Simulation summary

Q: What does GGA-PBEsol give for AlGa4N2P2Sb (Imm2) (remark: doubtful: the cell and its end members may not have kept one structure)?
A: The mixing energy relative to Ga4AlP4Sb and Ga4AlN4Sb in the Imm2 structure is 63.34 meV atom⁻¹.

Q: What does GGA-PBEsol give for AlGa4NP3Sb (Cm) (remark: doubtful: the cell and its end members may not have kept one structure)?
A: The mixing energy relative to Ga4AlP4Sb and Ga4AlN4Sb in the Imm2 structure is 44.64 meV atom⁻¹.